Calculated properties

According to r2SCAN meta-GGA, monoclinic Gd24ScGa7O48 (No. 8) has a formation energy of -3.4 eV/atom.

At the r2SCAN+U level, triclinic MgCdZnMnTi4O12 (No. 1) shows a volume of 11 Å³/atom.

At the r2SCAN meta-GGA level, Be8Cd8Si16BiAs31 (P1) shows a hole mass in the heaviest direction of 5.69 mₑ, a holes' distance to the next band at their edge of 0.08 eV, a holes' least distance to the next band, among the states near their edge of 0.01 eV and a distance from the holes' edge to the other spin's of 0.00 eV.

According to HSE06 hybrid DFT, Mg2ZnO3 (Cmc21) has a computed least direct gap of 4.29 eV, a density of 3.78 g/cm³ and an energy above competing phases of 57 meV/atom.